Simulation summary

Formula; Symmetry; Functional; Maximum phonon frequency [cm-1]; Highest long-wavelength LO phonon frequency ωLO [cm-1]; Phonon band centre [cm-1]; TD derived from the average phonon frequency [K]; Width of the largest phonon bandgap [cm-1]; Zero-point energy [meV per atom]
PbCl2-type SnCl2; -; r2SCAN+rVV10; 260; 260; 121; 232; 0; 22.5
CuNO3; R-3c; r2SCAN; 1354; 1340; 470; 902; 312; 87.5